First-principles data

- gas-phase reaction WF6 + Si(OH)(NH2)3 → W(OSi(NH2)3)F5 + HF, second reactant: a molecular model of a silanol on nitride; surface modeled: silicon nitride: transition-state theory with Eckart tunneling on ωB97M-V//ωB97X-D3(BJ) (remark: not checked against measurements) log10 of the rate constant in cm³ molecule⁻¹ s⁻¹ (100 °C, high-pressure limit) -21.3, log10 of the rate constant in cm³ molecule⁻¹ s⁻¹ (200 °C, high-pressure limit) -20.0, log10 of the rate constant in cm³ molecule⁻¹ s⁻¹ (300 °C, high-pressure limit) -19.2, log10 of the rate constant in cm³ molecule⁻¹ s⁻¹ (400 °C, high-pressure limit) -18.6
- homogeneous gas-phase silylation step TaF5 + SiH2Cl2 → Ta(SiHCl2)F4 + HF: transition-state theory with Eckart tunneling on CCSD(T)//ωB97X-D3(BJ) (remark: not checked against measurements; its basis overbinds saddles with such heavy atoms, so the barrier is probably too low) log10 of the rate constant in cm³ molecule⁻¹ s⁻¹ (100 °C, high-pressure limit) -40.0, log10 of the rate constant in cm³ molecule⁻¹ s⁻¹ (200 °C, high-pressure limit) -34.6, log10 of the rate constant in cm³ molecule⁻¹ s⁻¹ (300 °C, high-pressure limit) -31.1, log10 of the rate constant in cm³ molecule⁻¹ s⁻¹ (400 °C, high-pressure limit) -28.5
- gas-phase oxidative addition Ir(C2H4)(acac) + H2O → IrH(C2H4)(acac)(OH), acac: acetylacetonate: transition-state theory with Eckart tunneling on ωB97M-V//ωB97X-D3(BJ) (remark: this method missed its lab check on rates; overstated, as the saddle lies below the reactants; may be far slower at low pressure) log10 of the rate constant in cm³ molecule⁻¹ s⁻¹ (100 °C, high-pressure limit) -9.4, log10 of the rate constant in cm³ molecule⁻¹ s⁻¹ (200 °C, high-pressure limit) -9.9, log10 of the rate constant in cm³ molecule⁻¹ s⁻¹ (300 °C, high-pressure limit) -10.4, log10 of the rate constant in cm³ molecule⁻¹ s⁻¹ (400 °C, high-pressure limit) -10.8
- gas-phase reaction MoCl5 + HOSiH2OSiH2OH → Mo(OSiH2OSiH2OH)Cl4 + HCl, second reactant: a molecular model of a pair of neighbouring silanols; surface modeled: silica: transition-state theory with Eckart tunneling on PW6B95-D3(BJ)//ωB97X-D3(BJ) (remark: not checked against measurements; a proton relay through the neighboring OH wasn't searched, and can be far lower) log10 of the rate constant in cm³ molecule⁻¹ s⁻¹ (100 °C, high-pressure limit) -16.0, log10 of the rate constant in cm³ molecule⁻¹ s⁻¹ (200 °C, high-pressure limit) -16.1, log10 of the rate constant in cm³ molecule⁻¹ s⁻¹ (300 °C, high-pressure limit) -16.1, log10 of the rate constant in cm³ molecule⁻¹ s⁻¹ (400 °C, high-pressure limit) -16.1
- gas-phase reaction SiCl3(CH2CH2CH3) + Si(O)(OSiH3)3 → SiCl3(CH2CHCH3) + Si(OH)(OSiH3)3, second reactant: a molecular model of a non-bridging oxygen, which is an Si-O radical; surface modeled: silica: transition-state theory with Eckart tunneling on r2SCAN-D4//ωB97X-D3(BJ) (remark: not checked against measurements; a lower saddle may exist; overstated, as the saddle lies below the reactants) log10 of the rate constant in cm³ molecule⁻¹ s⁻¹ (100 °C, high-pressure limit) -12.6, log10 of the rate constant in cm³ molecule⁻¹ s⁻¹ (200 °C, high-pressure limit) -13.6, log10 of the rate constant in cm³ molecule⁻¹ s⁻¹ (300 °C, high-pressure limit) -14.3, log10 of the rate constant in cm³ molecule⁻¹ s⁻¹ (400 °C, high-pressure limit) -14.7
- gas-phase reaction Si(OCH3)3(CH2CH2CH3) + Si(O)(OSiH3)3 → Si(OCH3)3(CH2CH2CH2) + Si(OH)(OSiH3)3, second reactant: a molecular model of a non-bridging oxygen, which is an Si-O radical; surface modeled: silica: transition-state theory with Eckart tunneling on PBE0-D3(BJ)//ωB97X-D3(BJ) (remark: not checked against measurements; overstated, as the saddle lies below the reactants) log10 of the rate constant in cm³ molecule⁻¹ s⁻¹ (100 °C, high-pressure limit) -12.8, log10 of the rate constant in cm³ molecule⁻¹ s⁻¹ (200 °C, high-pressure limit) -13.8, log10 of the rate constant in cm³ molecule⁻¹ s⁻¹ (300 °C, high-pressure limit) -14.5, log10 of the rate constant in cm³ molecule⁻¹ s⁻¹ (400 °C, high-pressure limit) -14.9
- gas-phase reaction MoOCl4 + cyclo[OSiH2OSiH2] → MoO(OSiH2OSiH2Cl)Cl3, second reactant: a molecular model of a siloxane ring of two Si; surface modeled: silica: transition-state theory with Eckart tunneling on r2SCAN-D4//ωB97X-D3(BJ) (remark: not checked against measurements; overstated, as the saddle lies below the reactants) log10 of the rate constant in cm³ molecule⁻¹ s⁻¹ (100 °C, high-pressure limit) -11.7, log10 of the rate constant in cm³ molecule⁻¹ s⁻¹ (200 °C, high-pressure limit) -12.3, log10 of the rate constant in cm³ molecule⁻¹ s⁻¹ (300 °C, high-pressure limit) -12.7, log10 of the rate constant in cm³ molecule⁻¹ s⁻¹ (400 °C, high-pressure limit) -12.9
- gas-phase reaction MoO2Br2 + cyclo[OSiH2OSiH2] → MoO2(OSiH2OSiH2Br)Br, second reactant: a molecular model of a siloxane ring of two Si; surface modeled: silica: transition-state theory with Eckart tunneling on PBE0-D3(BJ)//ωB97X-D3(BJ) (remark: not checked against measurements; overstated, as the saddle lies below the reactants) log10 of the rate constant in cm³ molecule⁻¹ s⁻¹ (100 °C, high-pressure limit) -14.4, log10 of the rate constant in cm³ molecule⁻¹ s⁻¹ (200 °C, high-pressure limit) -14.5, log10 of the rate constant in cm³ molecule⁻¹ s⁻¹ (300 °C, high-pressure limit) -14.5, log10 of the rate constant in cm³ molecule⁻¹ s⁻¹ (400 °C, high-pressure limit) -14.5
- bimolecular oxidative-addition reaction between Ru(CO)4(g) and Si2H6(g) producing Ru(SiH3)2(CO)4(g): transition-state theory with Eckart tunneling on ωB97M-V//ωB97X-D3(BJ) (remark: this method missed its lab check on rates; overstated, as the saddle lies below the reactants; may be far slower at low pressure) log10 of the rate constant in cm³ molecule⁻¹ s⁻¹ (100 °C, high-pressure limit) -13.3, log10 of the rate constant in cm³ molecule⁻¹ s⁻¹ (200 °C, high-pressure limit) -13.7, log10 of the rate constant in cm³ molecule⁻¹ s⁻¹ (300 °C, high-pressure limit) -13.9, log10 of the rate constant in cm³ molecule⁻¹ s⁻¹ (400 °C, high-pressure limit) -14.0
- addition reaction MoO2F2 + HCHO → Mo(HCOO)(OH)F2 in the gas phase: transition-state theory with Eckart tunneling on ωB97M-V//ωB97X-D3(BJ) (remark: not checked against measurements; needs a change of spin, so may be far slower; may be far slower at low pressure) log10 of the rate constant in cm³ molecule⁻¹ s⁻¹ (100 °C, singlet path, high-pressure limit) -40.8, log10 of the rate constant in cm³ molecule⁻¹ s⁻¹ (200 °C, singlet path, high-pressure limit) -35.8, log10 of the rate constant in cm³ molecule⁻¹ s⁻¹ (300 °C, singlet path, high-pressure limit) -32.3, log10 of the rate constant in cm³ molecule⁻¹ s⁻¹ (400 °C, singlet path, high-pressure limit) -29.8
- gas-phase reaction RuO4 + B(OH)(OSiH3)2 → RuO3(OB(OSiH3)2)(OH), second reactant: a molecular model of boron's hydroxyl; surface modeled: silica: transition-state theory with Eckart tunneling on r2SCAN-D4//ωB97X-D3(BJ) (remark: not checked against measurements) log10 of the rate constant in cm³ molecule⁻¹ s⁻¹ (100 °C, high-pressure limit) -28.8, log10 of the rate constant in cm³ molecule⁻¹ s⁻¹ (200 °C, high-pressure limit) -25.8, log10 of the rate constant in cm³ molecule⁻¹ s⁻¹ (300 °C, high-pressure limit) -23.9, log10 of the rate constant in cm³ molecule⁻¹ s⁻¹ (400 °C, high-pressure limit) -22.5
- protonolysis reaction GeH4(g) + HI(g) → GeH3I(g) + H2(g): transition-state theory with Eckart tunneling on PW6B95-D3(BJ)//ωB97X-D3(BJ) (remark: the same calculation in ωB97M-V missed its lab check on rates) log10 of the rate constant in cm³ molecule⁻¹ s⁻¹ (100 °C, high-pressure limit) -33.7, log10 of the rate constant in cm³ molecule⁻¹ s⁻¹ (200 °C, high-pressure limit) -29.1, log10 of the rate constant in cm³ molecule⁻¹ s⁻¹ (300 °C, high-pressure limit) -25.9, log10 of the rate constant in cm³ molecule⁻¹ s⁻¹ (400 °C, high-pressure limit) -23.7